SrPtCuZn (R3m), +2.4% uniaxial strain along [1-100]
functional: r2SCAN
average transverse strain: -0.720 %